Simulation summary

According to rev-vdW-DF2, the band of the Si-O stretch of OH bonded to Si (mixed with the motion of the slab's own bonds; the higher in wavenumber of 2 such; one mode per cell) at the reacting site after the step Mg-O-H* + HfCl4 → Mg-O-HfCl3* + HCl (earlier: MgCp2 binds at O-H and loses Cp as CpH, then H2O replaces the grafted group's Cp with OH, releasing CpH) on α-cristobalite SiO2(101) with 4.9 single silanols per nm² (1.6 nm² cell) (remark: not checked against measurements; the product may have lower forms) has an infrared intensity I⊥ (per cell, field perpendicular to the surface plane) of 6.8 km/mol.